Computed values

r²SCAN+U with 0.5 eV on Co run on MgCo2O4 (Fd-3m), (100) surface, on: cation, u: Co 0.5 finished: adsorption energy of H2O on a metal or metalloid ion = -1.47 eV, adsorption energy of NH3 on a metal or metalloid ion = -1.65 eV, adsorption energy of H2O on a metal or metalloid ion less that of NH3 = 0.18 eV
r²SCAN+rVV10 run on CsO₆Ti₃ (Immm) finished: volume = 14.5 Å³/atom
HSE06+D3 run on AlP₂Sc (I4̄2d) finished: net magnetic moment = 0.00 μB/atom
r²SCAN+U+rVV10 run on Cu₄O₅ (C2) finished: formation energy = -0.65 eV/atom
r²SCAN+U run on BaBiF₆Rb (Cm) finished: formation energy = -3.24 eV/atom
the study of adsorption in BEEF-vdW (on RPBE's structures) run on (0001)-oriented eta-Fe₅Si₃ surface finished: spread of the adsorption energy of H over BEEF-vdW's ensemble = 0.08 eV, spread of the adsorption energy of N over BEEF-vdW's ensemble = 0.23 eV, spread of the adsorption energy of H less that of N over BEEF-vdW's ensemble = 0.21 eV
DFT-r2SCAN run on CNb₂Sn (P3̄m1) finished: formation energy = -0.38 eV/atom
SCAN run on AlGeLaO₆Sr (R3) finished: calculated least direct gap = 4.11 eV